First-principles data

Within B3LYP-D4/C-PCM with 12 explicit outer waters, the aqueous [Ti(C10H12N2O8)(H2O)] complex (pentagonal bipyramidal, singlet, ligand bound by 2 amine N and 4 carboxyl O; ligand, in any protonation state: ethylenediaminetetraacetate) is found to have a mean Ti–O_carboxyl distance of 1.970 Å, a mean titanium–amine nitrogen bond length of 2.354 Å, an average Ti–OH₂ bond length of 2.010 Å, a number of H-bonds donated to outer-shell waters of 2 and a number of HOH···solute hydrogen bonds from the outer waters of 6. Within a collision-limit estimate on r2SCAN-D4//PBE0-D3(BJ), the gas-phase reaction [Hf(SiH3)4]2 → 2 Hf(SiH3)4 (remark: not checked against measurements) is found to have a maximum possible log10 k∞ at 200 °C, k∞ in s⁻¹ of -24.9, a maximum possible log10 k∞ at 300 °C, k∞ in s⁻¹ of -16.1 and a maximum possible log10 k∞ at 400 °C, k∞ in s⁻¹ of -10.0. A C atom (in C8H21HfN2O2; bonded to 2 H, N and C; one of 2 alike) of the adsorbed product of the step O-Hf(NEtMe)3* + glycol → O-Hf(NEtMe)2(OCH2CH2OH)* + HNEtMe (earlier: Hf(NEtMe)4 binds at O-H and loses NEtMe as HNEtMe) on (101) face of alpha-cristobalite SiO2 carrying 4.9 hydroxyls per square nanometre as single silanols (coverage 0.61 per nm²) was studied in HSE06 ΔSCF on r2SCAN+rVV10 geometries (remark: its lab check passed, but had no case like this; the product may have lower forms), where its binding energy E_b of the carbon 1s level with respect to the vacuum level of the surface without adsorbates (calibrated to one measured line) equals 290.86 eV. a single Mo adatom on Ta(110) with 0.25 ML Pt substituted into the top layer was studied in r2SCAN+rVV10 (remark: this method missed its lab check on metal adatoms; the added element's arrangement is assumed), where its adatom adsorption energy E_ads (gas-phase atom as zero, negative if bound) equals -4.802 eV. gaseous SnMe2(SiH3) (name: dimethyl(silyl)tin) was studied in B2GP-PLYP-D3(BJ)//ωB97X-D3(BJ) (remark: not checked against measurements), where its vertical ionization energy equals 7.20 eV, its adiabatic ionization energy equals 6.38 eV, its EA_vert equals 1.15 eV, its AEA equals 1.88 eV and its vertical electron detachment energy of the anion equals 2.38 eV. Within RPBE//rev-vdW-DF2, the dissociation step *Al(CH3)2I → *Al(CH3)I + *CH3 on the (110) facet of Mo (remark: no saddle was found on the path; a reactant or product has no intact minimum; further bonds break past the saddle) is found to have an apparent barrier along the proposed path, referenced to the gas-phase reactant of 0.12 eV. Within rev-vdW-DF2, the loss of one H atom from adsorbed CH2CH to the W(110) surface, leaving C2H2* and H* (remark: this method missed its lab check) is found to have an E_a from the adsorbed reactant of 0.09 eV. Within DFT-r2SCAN, N on O's site next to Si on Ga's site in InGaZnO4 (space group P2/m) (Ga and Zn ordered in rows, charge +2, on the O site with 2 Ga at 1.90 Å and 2 Zn at 1.99 to 2.34 Å) (remark: such values missed their lab check, which had only other elements) is found to have an initial-state Ga 2p core-level binding energy shift relative to the pristine crystal for an atom 2.6 Å from the defect center of 0.59 eV, an initial-state Zn 2p core-level binding energy shift relative to the pristine crystal for an atom 2.7 Å from the defect center of 0.70 eV, an initial-state Zn 2p core-level binding energy shift relative to the pristine crystal for an atom 2.8 Å from the defect center of 1.10 eV, an initial-state Ga 2p core-level binding energy shift relative to the pristine crystal for an atom 3.5 Å from the defect center of 0.98 eV, an initial-state In 3d core-level binding energy shift relative to the pristine crystal for an atom 3.5 Å from the defect center of 0.56 eV and an initial-state Zn 2p core-level binding energy shift relative to the pristine crystal for an atom 3.5 Å from the defect center of 0.96 eV. Within r2SCAN + Boltzmann transport with a constant mean free path, ScRu6P4 (space group P-6m2) (r2SCAN structure) (remark: this method missed its lab check; a component's sign depends on the scattering that is assumed; the bands' parts of the mean Hall coefficient nearly cancel, so unequal scattering could change even its sign; so anisotropic that a polycrystal's value can lie far from the mean) is found to have an ordinary R_H at 295 K (H ∥ a, low-field limit, negative if electron-like) of 0.884 ×10⁻¹⁰ m³/C, an ordinary part of the weak-field Hall coefficient at 295 K for H//c (R_H < 0 if electron-like) of -0.451 ×10⁻¹⁰ m³/C and an orientationally averaged weak-field ordinary Hall coefficient at 295 K of 0.439 ×10⁻¹⁰ m³/C. Within LAK on r2SCAN geometries, an O atom (of a hydroxyl; neighbours Zn at 1.92 Å (which has 4 O), Zn at 2.03 Å (4 O), Zn at 2.14 Å (4 O); H at 0.993 Å; 0.99 Å from the defect) at interstitial H (charge -1; as a hydroxyl; nearest metals Zn at 2.4 Å, Zn at 2.4 Å, Zn at 2.6 Å, Zn at 2.6 Å and Zn at 2.7 Å) in amorphous ternary oxide containing gallium and zinc in a mole ratio of 1 to 5 (remark: such values missed their lab check; a learned potential made the glass; metals trap two of the electrons, and in HSE06 such forms are almost never as stable as charge +1; includes a lasting rearrangement of the glass) is found to have a nuclear quadrupole coupling constant C_Q of ¹⁷O of -5.20 MHz and a η_Q of 0.68. Within DFT-PBEsol, Cu_2 on a bare (110)-oriented rutile TiO2 substrate (lowest form found, unreacted with the surface) (remark: the same calculation in r2SCAN+rVV10 missed its lab check; depends on the slab's thickness) is found to have an energy gain per atom on clustering of isolated adatoms (positive if clustering is favorable) of 0.30 eV, an E_(N−1) + E_1 − E_N (adsorbed clusters and isolated adatom) of 0.61 eV, an E_form per atom (vs. bulk metal) of 1.63 eV and a cluster binding energy per atom with respect to atoms in vacuum (> 0 if bound) of 2.45 eV. The reaction B(CH3)3(g) → B(CH3)2* + CH3* (dissociative adsorption) at the two atoms of one dimer (bare Si and bare Si) on otherwise H-covered Si(001)-2×1 (2.36 nm² cell) was studied in r2SCAN+rVV10, where its final length of the B-Si bond formed in the reaction equals 2.03 Å and its final length of the C-Si bond formed in the reaction equals 1.89 Å. A substitutional nitrogen impurity at the oxygen site in Hf1 O4 Si1 (space group I41/amd) (charge +3, spin 1, about C1 symmetry) was studied in DD-PBE0 on HSE06 geometries (remark: this charge is never the stable one; a lower, rearranged state exists), where its total net spin on hafnium atoms equals 0.02 electrons, its total net spin on nitrogen atoms equals 1.51 electrons, its total net spin on oxygen atoms equals 0.46 electrons and its total net spin on silicon atoms equals 0.02 electrons. Mg on Cu's site at the intrinsic stacking fault on (111) in Cu (space group Fm-3m) was studied in DFT-r2SCAN, where its Bader charge of Mg at the site nearest the fault plane equals 1.59 e, its shortest interatomic distance from Mg at the site adjacent to the fault plane (closest site) equals 2.576 Å, its Bader charge on Mg in the bulk-like region far from the fault equals 1.59 e, its nearest-neighbor distance of Mg far from the fault equals 2.574 Å and its relaxation volume far from the fault equals 5.4 Å³. The aluminum vacancy in α-Al2O3 (charge +1, spin 1, about C1 symmetry, nucleus: O with 3 Al at 1.87 to 1.93 Å, with the most spin, mean of 2 alike) was studied in DFT-HSE06 (remark: the state is in doubt), where its integrated p spin density inside the atomic PAW sphere equals 0.645 electrons. one Mn atom on free-standing monolayer 1H-NbS2 with two S vacancies, one in each face and as close as they can be was studied in RPBE on rev-vdW-DF2 geometries (remark: not checked against measurements; assumes that the spin changes freely), where its permeation barrier across the sheet, referenced to the landing site equals 2.17 eV. The oxygen vacancy adjacent to a substitutional indium impurity at the hafnium site in monoclinic HfO2 (space group P21/c) (on the O site with 3 Hf neighbours at a mean 2.08 Å, net spin 1 μB at charge 0 and 0 μB at charge -1) was studied in DD-r2SCAN (remark: one charge is never the lowest (negative U); one vibration describes it poorly; such barriers missed their lab check, and real ones can be far lower), where its classical barrier to electron trapping by the defect in charge state 0, from configuration-coordinate curves equals 0.52 eV and its ΔE_b for e⁻ capture (Marcus), initial charge state 0 equals 0.24 eV. Cleavage on the (111) plane of Ce1 O2 (space group Fm-3m) (fluorite-type structure, cut between atomic planes 1.57 Å apart, with O outermost on both sides) was studied in r2SCAN+rVV10 on r2SCAN geometries (remark: not checked against measurements), where its work of cleavage into two relaxed (1×1) surfaces equals 2.13 J m⁻², its unrelaxed work of separation (both surfaces combined) equals 2.16 J m⁻² and its critical stress σ_c for rigid cleavage, estimated at the r²SCAN peak-stress opening equals 16.2 GPa. Within r2SCAN with spin–orbit coupling + Boltzmann transport with a constant mean free path, TiP-type HfP (space group P63/mmc) (r2SCAN structure) (remark: the same calculation in r2SCAN missed its lab check) is found to have a Hall carrier density at 295 K from the absolute value of the average Hall coefficient of 0.445 ×10²² cm⁻³ and a μ_Hall/ℓ (T = 295 K, MFP ℓ in nm) of 4.80 cm²/Vs. Within DFT-PBEsol, a substitutional iridium impurity at the tantalum site in θ-TaN (remark: a doubtful electronic state; not checked against measurements) is found to have a ΔE_f at a hydrostatic volume change ΔV/V_0 = -1.5% of 35 meV, a ΔE_f at a hydrostatic volume change ΔV/V_0 = +1.5% of -39 meV, a strain-induced change in formation energy, (001) biaxial strain of -2% of 26 meV, a strain-induced change in formation energy, (001) biaxial strain of +2% of -111 meV, a formation energy change ΔE_form (uniaxial stress ∥ [100], -1% strain) of 10 meV and a formation energy change ΔE_form (uniaxial stress ∥ [100], +1% strain) of -14 meV. interstitial O in a non-crystalline In-Ga-Zn mixed oxide (In:Ga:Zn = 1:2:1 by moles of metal) (at a site where it rests at charge 0 as a peroxide ion, with O bonded to In at 2.14 Å, In at 2.20 Å, and O bonded to Zn at 2.01 Å, Zn at 2.21 Å, In at 2.25 Å, Fermi level at the conduction band minimum, against ½O2) was studied in DD-PBE0 (remark: a learned potential made the glass; not checked against measurements, and a related check on crystals missed; one site in one model), where its defect formation energy E^f[X^q] for q = 0 equals 0.63 eV and its defect formation energy E^f[X^q] for q = -2 equals -1.89 eV. The mean spectrum of 8 random O atoms in In-Ga-Zn oxide (amorphous, 3:1:1 metal atomic ratio) (defect-free, quenched sample 1, 1 eV broadening, energy scale calibrated to ZnO's measured peak) was studied in r2SCAN with half a core hole (remark: such values missed their lab check; a learned potential made the glass), where its O K-edge absorption threshold (taken at a cross-section of 0.25 Mb) equals 531.63 eV, its intensity-weighted mean energy of the O K-edge absorption (528–548 eV) equals 538.58 eV, its position of the 1st of 3 absorption peaks at the O K edge equals 534.1 eV, its O K-edge photoabsorption peak location (no. 2 of 3) equals 537.9 eV and its energy of the 3rd of 3 peaks in the O K-edge XAS spectrum equals 545.8 eV. An In atom (neighbours O at 2.04, 2.11, 2.13, 2.16, 2.17 and 2.54 Å; nearest metal Zn at 3.16 Å; 3.64 Å from the defect) at an O vacancy (charge +2; the missing O was bonded to 1 In and 2 Ga; nearest metals Ga at 2.3 Å, In at 2.5 Å, Ga at 2.6 Å, In at 3.1 Å and In at 3.6 Å) in In-Ga-Zn oxide (amorphous, 2:1:1 metal atomic ratio) was studied in DFT-r2SCAN (remark: not checked against measurements; a learned potential made the glass; without the cell's charged background, about 0.2 eV higher per unit of positive charge; with the core hole its sign may differ), where its ΔE_B(In 1s, initial state) with respect to the pristine-film In average equals -0.84 eV and its initial-state contribution to the In 1s binding energy shift, referenced to the same atom with no defect present equals -0.63 eV. Within B2GP-PLYP-D3(BJ)//ωB97X-D3(BJ), the gas-phase dissociative ionization e⁻ + Pt(CO)2(PF3) → Pt(CO)2 + PF3⁺ + 2 e⁻ (remark: not checked against measurements) is found to have a thermochemical threshold at 0 K of 12.34 eV. Within r2SCAN+rVV10//rev-vdW-DF2, the reaction NiCp(NO)* → Ni(cyclo[CCHCHCHCH])(NO)* + H* on Ni(111) (remark: the same calculation in rev-vdW-DF2 missed its lab check) is found to have an E_a from the adsorbed reactant of 0.86 eV and a saddle-point energy with respect to the gaseous reactant of -1.71 eV. Within r2SCAN with spin–orbit coupling, Ni2 P1 Sn1 (space group Pnma) (r2SCAN structure, axes b < c < a) is found to have a ballistic conductance per unit area across the (001) plane of 0.335 ×10¹⁵ S/m², a ballistic conductance per unit area across the (100) plane of 0.373 ×10¹⁵ S/m², a ballistic conductance per unit area across the (010) plane of 0.609 ×10¹⁵ S/m², a ballistic conductance per unit area across the (110) plane of 0.617 ×10¹⁵ S/m², a ballistic conductance per unit area across the (101) plane of 0.348 ×10¹⁵ S/m² and a ballistic conductance per unit area across the (011) plane of 0.565 ×10¹⁵ S/m². Within PBE0-D3(BJ), gaseous CoCl2(NH3) is found to have a shortest Co-Cl bond length (center to ligand) of 2.140 Å, a maximum Co-Cl distance between the central atom and its ligands of 2.152 Å, a Co-N bond length (central atom to ligand) of 2.070 Å, an IAO atomic charge at the Co center of 1.18 e and a Bader partial charge on the Co centre of 1.17 e. Within r2SCAN-D4//ωB97X-D3(BJ), gaseous TaBr (name: tantalum monobromide) (remark: not checked against measurements; a ground state's spin is unsure; not a one-electron transition, so may not be a spectrum's first strong band) is found to have an EA_vert of 1.28 eV. the aqueous-phase attack of the NH2O⁻ ion that cleaves the Si–N bond of Si(NH2)3-NH2 (a cluster representing silicon nitride) (3 further explicit waters, etchant at 1 mol/L, associative path) was studied in r2SCAN-D4/SMD//B3LYP-D4 (remark: this method missed its lab check; ωB97M-V's Si-N barriers are far below those from measured etch rates), where its free energy of activation ΔG_act (25 °C, max. rise from reactants or any prior minimum) equals 50.4 kJ/mol and its base-10 logarithm of the per-bond Eyring rate in s⁻¹ at 25 °C and an etchant concentration of 1 mol L⁻¹ equals 4.0. Nb at the coincidence interface of Mo(110) with Ta-terminated WC-type TaN(0001) (one solute atom per 1.05 nm², matched at 15:14 surface cells, rotated by 0.4°, TaN strained by 1.4% and -0.7%) was studied in DFT-r2SCAN (remark: this method missed its lab check; an idealized interface, with no sites tried inside the TaN; the host has moments that may be an artifact), where its Rice-Wang strengthening energy per solute atom (positive = strengthening, negative = embrittling), solute remaining on the Mo surface equals -0.24 eV and its segregation-induced change in ideal work of fracture per unit area, solute ending up on the Mo fracture surface equals -0.04 J m⁻². Within LDA on r2SCAN+rVV10 geometries, Si on the Hf sublattice at the 180° domain boundary on (110) in polar orthorhombic Hf0.5Zr0.5O2 (Pca2_1, No. 29) (with the tetragonal pattern reversed and the polar layers in register, cations ordered in planes that alternate along c, charge 0, defect at (0, 0, 0) of the non-polar parent's cell, one defect per 74 Å² of wall) (remark: not checked against measurements) is found to have an absolute difference in defect energy between the two domains of 0.001 eV. Within transition-state theory on RPBE//r2SCAN+rVV10, the ligand transfer F* + AlCl(CH3)2 → CH3* + AlFCl(CH3), which hands CH3 to a top Al atom (originally bonded to 5 F) on five-coordinate site of α-AlF3(01-12) (1.92 nm² cell) (remark: r2SCAN+rVV10 missed its lab check on barriers; a higher saddle may lie on the way; the products lie above the transition state; the saddle may be that of another motion) is found to have a base-10 logarithm of the forward rate constant in s⁻¹ at 150 °C, with the adsorbed state as the initial state of -1.8, a base-10 logarithm of the forward rate constant in s⁻¹ at 250 °C, with the adsorbed state as the initial state of 0.7 and a base-10 logarithm of the forward rate constant in s⁻¹ at 350 °C, with the adsorbed state as the initial state of 2.4.